Computed values

Q: What does r2SCAN give for Si2Sr (#191)?
A: The minimum plasma energy over polarizations is 3.29 eV, the α_sol (flat surface) is 37 %, the plasmonic figure of merit −ε′/ε″ at 800 nm is 1.94, the reflectance at 800 nm is 75 %, the light transmittance τ_v of a layer of thickness 10 nm under daylight illumination is 69 % and the polarization contrast in reflectance at 800 nm is 32 points.

Q: What does r²SCAN+rVV10 give for Pt2GaAl3 (Pn-3m)?
A: The minimum plasma energy over polarizations is 7.98 eV, the α_sol (flat surface) is 19 % and the mean absorption cross section per unit volume of a small sphere in water at wavelengths from 400 to 700 nm is 41.7 μm² per μm³.

Q: What does r2SCAN give for Li3Zn (#164) (wavelength: 300, thickness: 10)?
A: The minimum plasma energy over polarizations is 6.69 eV, the reflectance at 300 nm is 74 %, the plasmonic figure of merit −ε′/ε″ at 300 nm is 1.78, the CIELAB L* is 93, the CIELAB a* is 1 and the b* value is 2.

Task: estimate the r2SCAN result for Ba2N3 (#2) (wavelength: 633, thickness: 10).
Answer: minimum plasma energy over polarizations 0.84 eV, energy width ΔE of the transparent range above the lowest plasmon resonance 0.00 eV, reflectance at 633 nm 58 %, plasmonic figure of merit −ε′/ε″ at 633 nm 0.65, CIELAB L* 74 and CIELAB a* 3

Task: estimate the PBEsol result for BaIn2Mg3 (#191) (wavelength: 250, thickness: 10).
Answer: minimum plasma energy over polarizations 4.11 eV, intermediate-to-maximum principal plasma frequency ratio 0.76, reflectance at 250 nm 67 %, plasmonic figure of merit −ε′/ε″ at 250 nm 1.76, CIELAB L* 83 and CIELAB a* 2

Task: estimate the r2SCAN result for Li3Al2 (R-3m).
Answer: minimum plasma energy over polarizations 5.23 eV, α_sol (flat surface) 44 %, plasmonic figure of merit −ε′/ε″ at 633 nm 0.00, reflectance at 633 nm 49 %, polarization contrast in reflectance at 633 nm 14 points and intermediate-to-maximum principal plasma frequency ratio 1